DFT results

RbLiHfO3 [Cmcm, #63] was studied in r²SCANh, where its E_form equals -2.85 eV per atom.
tetragonal LiYO2 was studied in DFT-HSE06, where its E_form equals -3.01 eV per atom.
Within r²SCAN+rVV10, BiI3-type VI3 is found to have an E_form of -0.70 eV per atom. In experiments on VI3 (R-3), the formation enthalpy is -67 kcal/mol (BiI3 type, 298 K).
Within DFT-r2SCAN, PbBe2Ge2O7 [Pmn21] is found to have an E_form of -2.13 eV per atom.